Computed values

When Ga_In (site 1 of 2) in In3Te4 (space group R-3m) (1/12 substitution) is calculated with rVV10, the N(E) within ~0.4 eV of E_F is 0.341 states/eV per atom.
When CsCl-type PdAl is calculated with PET-OMAD-S (machine-learned potential), the compression modulus is 154 GPa.
When the (001) surface of Ca2Ag3In2 (space group C2/m) (13.1 Å film) is calculated with DFT (PBEsol), the γ_surf is 0.97 J m-2.
When the (100) surface of Na2AgPO4 (space group I-42m) (7.2 Å film) is calculated with hybrid DFT (HSE06), the calculated direct gap E_g,dir is 1.516 eV.
We ran DFT (PBEsol) on a (110) film of Y5Te (about 13 Å thick, with Sc for the outermost Y) and found that its workfunction is 3.03 eV.
When Sr2PtZn (space group P2_1/m) is calculated with DFT (PBEsol), the calculated VBM–CBM gap is 0.00 eV.
When a sheet of Li2OsCl6 (space group R-3) (1 ML) is calculated with TM, the magnetic moment per atom is 0.22 μ_B/atom.
We ran v2-sregTM on the (110) surface of VCrIrSi (space group F-43m) (8.2 Å film) (remark: doubtful) and found that its magnetic moment per atom is 0.25 μ_B/atom.
We ran DFT (r2SCAN) on Ti3SiGe2 (space group P63/mmc) and found that its a-axis lattice constant is 3.572 Å and its length of lattice vector c is 18.67 Å.
When a (110) film of Sc4PdIn3 (film thickness ~9 Å, plane indexed on the ordered lattice, Tl replacing the outermost In atoms) is calculated with HSE12s, the calculated VBM–CBM gap is 0.00 eV.
When a neutral Al vacancy in HfMn4Al (space group F-43m) (24-atom cell, from the pure elements) is calculated with DFT (PBEsol), the ΔE_f is 3.85 eV.
When CoAg (space group P-3m1) is calculated with PBEsol+DMFT, the highest long-lived on-site d-electron moment in the paramagnetic (PM) phase is 1.100 Bohr magnetons, the instantaneous d-shell moment (maximum over sites) is 1.717 Bohr magnetons and the quasi-particle mass in units of the bare band mass is 2.916.
When Sn substituting for P in Be2PN3 (space group Cmc21) (1 in 6) is calculated with r2SCAN+D3(BJ) (remark: doubtful), the calculated width of the largest electronic gap close to E_F is 4.927 eV.
When CdSn4Te5 (space group I4) is calculated with HISS, the calculated VBM–CBM gap is 0.00 eV.
When the (10-11) surface of Y4Pd2Ag (space group R-3m) (12.6 Å film) is calculated with DFT (PBEsol), the workfunction is 3.00 eV.
When Se_O (2-fold site) in ZnWO4 (space group P2/c) (1/16 substitution) is calculated with DFT (r2SCAN), the substitution energy E_sub is 4.16 eV.
We ran DFT (PBEsol) on neutral V_P (site 1 of 3) in TaNb5As3P3 (space group Imm2) (48-atom simulation cell, with respect to the elemental phases) and found that its ΔE_f is 4.58 eV.
When a neutral Bi vacancy (site 1 of 2) in Bi3InS6 (space group Cmc21) (40-atom cell, from the pure elements) is calculated with MACE-MPA-0+D3(BJ) (machine-learned potential), the ΔE_f is 3.61 eV.
We ran TM on Ni_Al in chalcopyrite CuAlS2 (1/8 substitution) (remark: doubtful: it includes the strain energy of another functional's geometry) and found that its substitution energy E_sub is 2.54 eV.
When the (1 0 0) surface plane of VPd5 (space group Cmmm) (3.8-Å-thick slab) is calculated with DFT-LDA (remark: doubtful: it includes the strain energy of another functional's geometry), the γ_surf is 2.26 J m-2.
When a sheet of WMoSSe3 (space group Pmc2_1) (N = 3 layers) is calculated with r2SCAN+D3(BJ), the calculated direct gap E_g,dir is 1.126 eV.
We ran DFT (PBEsol) on the (010) surface of Cu2V2O7 (space group Fdd2) (10.2 Å film) (remark: not the ground state) and found that its highest spin moment of any atom is 0.543 Bohr magnetons.
When the (1 1 0) surface plane of HfZr3NbN5 (space group I4mm) (6.8-Å-thick slab) is calculated with DFT (r2SCAN) (remark: doubtful: the cells may differ in a second way, such as a distortion that only some of them made, so their differences needn't come from the stated change), the N(E) within ~0.2 eV of E_F is 0.303 states/eV per atom.
When the (100) surface of In2Ga3AsSb4 (space group Imm2) (4.4 Å film) is calculated with HSE03, the calculated VBM–CBM gap is 1.20 eV.
We ran vdW-DF2 on the (11-20) surface plane of Sr2AuN (space group R-3m) (7.6-Å-thick slab) and found that its ionization energy is 3.18 eV.
When neutral V_Sb in ScAg2Sb (space group P4/mmm) (32-atom simulation cell, with respect to the elemental phases) is calculated with DFT (PBEsol), the ΔE_f is 2.56 eV.
We ran vdW-DF3-opt1 on In substituting for Al (next to 6 Al, 3 Cu and 3 W) in WMoCu2Al8 (space group P312) (1 in 24) (remark: doubtful: it includes the strain energy of another functional's geometry) and found that its substitution energy E_sub is 1.01 eV.
We ran vdW-DF-C09 on the (0 0 1) surface plane of SnZnGe2O6 (space group C2/c) (10.6-Å-thick slab) and found that its conduction band minimum below the vacuum level is 3.40 eV.
When neutral Sc_Zr in ScZrPd4Ga2 (space group P-6m2) (32-atom simulation cell, with respect to the elemental phases) is calculated with DFT (PBEsol), the ΔE_f is -0.32 eV.
When neutral V_Mo in MoIr2Al8 (space group Immm) (44-atom simulation cell, with respect to the elemental phases) is calculated with DFT (r2SCAN), the ΔE_f is 1.23 eV.
We ran DFT (PBEsol) on YLu2Au5 (space group Amm2) and found that its N(E) within ~0.4 eV of E_F is 0.542 states/eV per atom, its polycrystalline shear modulus in the Voigt-Reuss-Hill approximation is 39.29 GPa, its modulus of elasticity (Hill average) is 105.3 GPa, its maximum phonon frequency at Γ (simulation cell) is 164.8 cm⁻¹, its polycrystalline Poisson's ratio ν (Hill average) is 0.340 and its polycrystalline P-wave velocity is 3.380 km s⁻¹.
When the (1 0 0) surface plane of Li2TlMnBr6 (space group P-1) (20.8-Å-thick slab) is calculated with DFT (r2SCAN), the highest spin moment of any atom is 3.941 Bohr magnetons.